Pt10CdSbSi2 (I4/mmm) by PET-OMat-S (machine-learned potential) => bulk modulus 188 GPa
NaLiAl2Se4 (I-4) by PET-OMAD-S+D3(BJ) (machine-learned potential) (remark: doubtful: it relaxed to a cell whose proportions differ from the given one's by over 8%) => bulk modulus 31 GPa
SiCO4 (P1) by SevenNet-0 (machine-learned potential) => bulk modulus 59 GPa
Mg4PtCu (I422) by PBEsol => bulk modulus 72 GPa
TaW2Mo (Immm) by PET-OMat-S (machine-learned potential) => bulk modulus 261 GPa
BaNi2Si (Pmmn) by MACE-MPA-0 (machine-learned potential) => bulk modulus 64 GPa
MgMnRhPt (F-43m) by PBEsol => bulk modulus 161 GPa
Au12Zn3Cu (Im-3m) by PET-OMat-S (machine-learned potential) => bulk modulus 126 GPa
CuSbTe (Pnma) by MACE-MPA-0 (machine-learned potential) => bulk modulus 43 GPa
InGa3N2Sb2 (R3m) by PET-MAD-S 1.6 (machine-learned potential) => bulk modulus 72 GPa
Ir2AuZn3 (P2/m) by r²SCAN => bulk modulus 198 GPa
Ca2TeF2 (Fmmm) by r²SCAN => bulk modulus 60 GPa
MgLa3Y2 (P4/mmm) by MACE-MPA-0 (machine-learned potential) => bulk modulus 32 GPa
Ta7NbC4 (P3m1) by PBEsol => bulk modulus 267 GPa
BaZn2Bi2 (I4/mmm) by PBEsol => bulk modulus 47 GPa
PtAg4 (I4/m) by PET-OMat-S (machine-learned potential) => bulk modulus 110 GPa
Sr5Ga2 (C2/c) by PBEsol => bulk modulus 19 GPa
RhPd8 (I4/mmm) by PET-OMat-S (machine-learned potential) => bulk modulus 158 GPa
FrRbK2BrCl3 (Pm) by PBEsol => bulk modulus 16 GPa
LiBa2RuO6 (Fm-3m) by PBEsol (remark: doubtful) => bulk modulus 97 GPa
InAl4PSb4 (I-4) by MACE-MPA-0+D3(BJ) (machine-learned potential) => bulk modulus 59 GPa
OsRh4 (C2/m) by PBEsol => bulk modulus 319 GPa
Pd7AuAl8 (Cm) by PET-OMat-S (machine-learned potential) => bulk modulus 114 GPa
Pd5Sn (Cmme) by PBEsol => bulk modulus 188 GPa